Simulation summary

Formula	Space group	Method	Remark	Result
Na2MgSiTe4	I-4	r²SCAN	doubtful: it relaxed to a cell whose proportions differ from the given one's by over 8%	VRH shear modulus G 5.10 GPa; VRH-averaged elastic modulus E 14.11 GPa; elastic stiffness constant C11 42.49 GPa; elastic stiffness constant C12 18.55 GPa; elastic stiffness constant C13 20.42 GPa
ordered AlP0.75As0.25	P-4m2	GFN1-xTB (tight binding)	-	VRH shear modulus G 35.47 GPa; VRH-averaged elastic modulus E 90.93 GPa; elastic stiffness constant C11 124.8 GPa; elastic stiffness constant C12 29.93 GPa; elastic stiffness constant C13 53.92 GPa; elastic stiffness constant C33 100.2 GPa